MnFe2Al3 (Cmmm, no. 65) | GGA-PBEsol | longest Mn bond length in the first coordination shell 2.919 Å
Fe2CoMn3 (P2/m, no. 10), at p = 4 GPa | GGA-PBEsol | longest Mn bond length in the first coordination shell 2.434 Å | volumetric change -1.401 %